First-principles data

| Crystal | Symmetry | measured | Functional | Result |
|---|---|---|---|---|
| TiS<sub>2</sub> | P-3m1, trigonal | electronic permittivity = 13.7 (in the basal plane, infrared reflectivity) | r²SCAN | electronic permittivity 14.87; lowest optical vibration at Γ 111 cm⁻¹; highest vibration at Γ, with the longitudinal shift 393 cm⁻¹; mean frequency of the polar vibrations 112 cm⁻¹ |
| CsBrClF | Cm, monoclinic | - | HSE | calculated least direct gap 4.35 eV |
| BiSrO<sub>2</sub>Cl | P4/mmm, tetragonal | - | r²SCAN+rVV10 | lowest optical vibration 20 cm⁻¹; highest vibration at Γ, with the longitudinal shift 522 cm⁻¹; total width of the hyperbolic ranges 257 cm⁻¹ |
| YNaS<sub>2</sub> | R-3m, rhombohedral | - | r²SCAN, of the electrons alone | birefringence 0.253; refractive index 2.186 |